- Co2Al2Si in P-3m1, No. 164: HSE06 mean density of states in a window of roughly ±0.2 eV centred on EF 0.425 states/eV per atom, G_Hill 104.0 GPa, Young's modulus (Voigt–Reuss–Hill average) 261.7 GPa, elastic constant C11 316.2 GPa, elastic constant C12 144.2 GPa, elastic constant C13 95.97 GPa
- Ag8Pb in I4/mmm, No. 139: LAK mean density of states in a window of roughly ±0.2 eV centred on EF 0.215 states/eV per atom
- Au4Cu3Zn in I4/mmm, No. 139: LDA mean density of states in a window of roughly ±0.2 eV centred on EF 0.303 states/eV per atom
- CaYCo2Ga in Imm2, No. 44: r2SCAN mean density of states in a window of roughly ±0.2 eV centred on EF 0.752 states/eV per atom, G_Hill 34.77 GPa, Young's modulus (Voigt–Reuss–Hill average) 91.87 GPa, isotropic Poisson ratio (VRH) 0.321, longitudinal wave velocity of the polycrystalline aggregate 4.794 km/s, transverse acoustic velocity vT in polycrystalline form 2.461 km/s
- AgCu4NiIn2 in Pm: r2SCAN mean density of states in a window of roughly ±0.2 eV centred on EF 0.367 states/eV per atom
- Ti3Al in Pm-3n, No. 223, on the lattice of V3Al: r2SCAN mean density of states in a window of roughly ±0.2 eV centred on EF 1.103 states/eV per atom
- Ti4MoRh3 in P4/mmm, No. 123: PBEsol mean density of states in a window of roughly ±0.2 eV centred on EF 0.882 states/eV per atom
- ZrSi in Cmmm, on the lattice of TaSi: r2SCAN+rVV10 mean density of states in a window of roughly ±0.2 eV centred on EF 0.451 states/eV per atom, average Fermi velocity 5.002 10⁵ m/s
- Fe5PtCoNi3 in P4mm, No. 99, -0.8% biaxial strain in the (001) plane: MGGAC mean density of states in a window of roughly ±0.2 eV centred on EF 0.670 states/eV per atom, spin polarisation of the electronic states near the Fermi level -61.29 %, largest local spin magnetic moment μ_spin 3.005 μB
- delta′-Ti2N, +2.4% uniaxial strain along [001], other dimensions held: OFR2 mean density of states in a window of roughly ±0.2 eV centred on EF 0.412 states/eV per atom, ΔE vs. the undeformed cell 6.266 meV per atom, uniaxial normal stress (compression negative) 7.037 GPa
- CrP in I41md, No. 109: r2SCAN mean density of states in a window of roughly ±0.2 eV centred on EF 0.894 states/eV per atom, average Fermi velocity 2.447 10⁵ m/s
- Cd2InVAs4 in I-4, -0.75% biaxial strain in the (001) plane: PBEsol mean density of states in a window of roughly ±0.2 eV centred on EF 0.185 states/eV per atom, ΔE vs. the undeformed cell 0.466 meV per atom, average in-plane stress (tensile positive) -0.377 GPa